Computed values

crystal  symmetry  method  formation energy per atom [eV per atom]
BaAgS2  Cmcm  r2SCAN meta-GGA  -1.2